RPBE//r2SCAN+rVV10 run on diamond(111), with one H on each top C atom, reaction C-H* + MoO2Cl2 → C-MoO2Cl* + HCl (ligand exchange on a hydrogen-ended surface), 0.88 nm² cell (remark: not checked against measurements) finished: adsorption energy before reaction (negative if bound) = 0.09 eV, energy of reaction between isolated reactants and isolated products = 2.39 eV, energy of the adsorbed products relative to the separated reactants, before desorption = 2.39 eV, desorption energy of the gaseous product = 0.00 eV
r²SCAN run on amorphous InGaZnO4, Zn atom (neighbours O at 1.91, 2.01 and 2.03 Å; H at 1.67 Å; nearest metal Zn at 2.98 Å; 1.67 Å from the defect) at interstitial H (charge -1; as H on metal; nearest metals Zn at 1.7 Å, Zn at 1.7 Å, Zn at 2.6 Å, Zn at 2.8 Å and Zn at 3.3 Å) (remark: such values missed their lab check; a learned potential made the glass; usually not the lowest form at this charge; includes a lasting rearrangement of the glass; the sign means little, as η is near 1) finished: zinc-67 quadrupolar coupling C_Q = 19.2 MHz, EFG asymmetry parameter η = 0.97
PBEsol ΔSCF on r2SCAN+rVV10 geometries run on α-quartz SiO2(0001) with a geminal silanol surface concentration of 9.7 × 10¹⁴ cm⁻², N atom (in C3H10N, which has no bond to the surface; bonded to 2 H and 2 C; donating 2 H bonds to O) of reacted HNEtMe (turned into C3H10N (with H from the slab, with no bond to the surface)), coverage 0.70 × 10¹⁴ cm⁻² (remark: its lab check passed, but had no case like this; other products may be lower) finished: binding energy E_b of the nitrogen 1s level with respect to the vacuum level of the surface without adsorbates (calibrated to one measured line) = 406.69 eV
rev-vdW-DF2 run on *SiCl3 → *SiCl2 + *Cl over Ru(0001) finished: Si-Cl bond length in the transition state (breaking bond) = 2.55 Å, imaginary frequency of the transition state (magnitude, rigid slab) = 112 cm⁻¹, Bader charge on the adsorbate in the transition state (net) = -0.20 e, ΔE_ZPE‡ for the forward reaction = -0.02 eV